Crystal & Symmetry & Functional & Formation enthalpy [eV per atom] \\
\hline
barium platinum oxide (Ba$_4$Pt$_3$O$_9$) & P1, no. 1 & r2SCAN meta-GGA & -1.93 \\